La4PdNiO8 (space group #12), at 4.5 GPa; DFT (PBE) (remark: not the ground state); lattice constant a 13.29 Å; lattice constant b 3.892 Å; lattice constant c 7.886 Å; density 7.082 g/cm³; mean distance to the nearest neighbour 2.117 Å; shortest distance from Ni to its first shell of neighbours 1.927 Å